Computed values

Crystal; Space group; Theory; Elastic shear modulus [GPa]; Modulus of elasticity [GPa]
cubic Bi5 Se8; F-43m; r2SCAN+rVV10; 4; 13
tetragonal Cu1 Ga1 P1 Pd4; P4/mmm; r2SCAN; 49; 135
tetragonal Hg1 Pm2 Se1; P4/mmm; r2SCAN; 23; 61
AgCu3Ga4Se8; P1; r2SCAN+rVV10; 28; 73
trigonal Ba3 Ce1 Cr2 O9; P-3m1; r2SCAN; 86; 218
trigonal Ge1 In1 S3; P-31m; r2SCAN+rVV10; 19; 49
orthorhombic Ga1 Nb1 O4; Cmmm; r2SCAN; 106; 272
orthorhombic Ge5 Si2 Y4; C2221; r2SCAN; 48; 121
monoclinic Bi4 Cs2 Se7; P21/m; r2SCAN+rVV10; 17; 44
monoclinic O5 Si1 W1; C2/c; r2SCAN; 61; 148
cubic Ag1 Cu7 F48 Sb8; Fm-3m; r2SCAN; 12; 34
cubic Cd1 S4 Sr3; P-43m; r2SCAN; 6; 16